Computed values

Task: estimate the ωB97M-V/SMD//B3LYP-D4 with no outer waters result for aqueous [Pt(C2H7NO)2]²⁺ (square planar, singlet, ligand bound by 2 alcohol OH and 2 amine N, protonated at coordinated alcohol O ×2; ligand, in any protonation state: ethanolamine).
Answer: q_IAO(Pt) 0.81 e, mean intrinsic atomic orbital charge per ethanolamine ligand 0.60 e and IAO charge on the most positive H 0.448 e